We ran GGA-PBEsol on substitutional Zn on the Na site (next to 6 Li, 1 Se and 3 Te) in Li2Na2TeSe in R3m (12.5% Zn) and found that its computed largest spacing between adjacent energy levels near the Fermi level is 1.474 eV and its computed gap between the highest occupied and lowest unoccupied levels is 0.000 eV.
When substitutional Mg on the Tl site in TlCa2Li in Fm-3m (1 in 8) is calculated with GGA-PBEsol, the DOS near EF (about ±0.4 eV) is 0.599 states/eV per atom.
We ran SevenNet-l3i5 (machine-learned potential) on Pb2AlCo2 in P-3m1 (remark: without LO-TO splitting) and found that its highest phonon wavenumber at q = 0 (without LO–TO splitting) is 335 cm-1.
When MgHg3S2O2 in P3m1 is calculated with r2SCAN+D4, the average volume per atom is 19.9 A^3/atom.
We ran GGA-PBEsol on a (11-20) slab of ordered CdSe0.5Te0.5 in P3m1 (8.9 Å film) and found that its specific surface energy is 0.23 J m-2.
We ran GGA-PBEsol on Mg2ZrO4 in I-42d (remark: doubtful) and found that its Hill-averaged Poisson ratio is 0.333 and its vL (polycrystal) is 5.524 km s⁻¹.
We ran r2SCAN+D3(BJ) on substitutional Te on the Br site (site 2 of 4) in ordered Hf0.5Zr0.5Br4 in P2 (1 in 32) and found that its total magnetic moment per cell is 1 Bohr magnetons and its largest single-site spin moment (m_max) is 0.421 Bohr magnetons.
When a neutral H interstitial in LaCuOTe in P4/nmm (32-atom cell, from the pure elements) is calculated with GGA-PBE, the E_f is 1.34 eV.
We ran rVV10 on a (001) film of PdGe (palladium monogermanide) (about 10 Å thick, with Si for the outermost Ge) and found that its workfunction is 4.74 eV.
When a (10-10) slab of LiSbTe2 in P-3m1 (14.8 Å film) is calculated with GGA-PBEsol, the ionization potential is 4.96 eV.
When substitutional Sr on the K site in perovskite potassium nickel trifluoride in Pm-3m (1 in 6) is calculated with GGA-PBEsol, the ΔE_sub is -1.92 eV.
When C49 TiSi2 in Cmcm is calculated with PW91, the DOS near EF (about ±0.2 eV) is 0.257 states/eV per atom.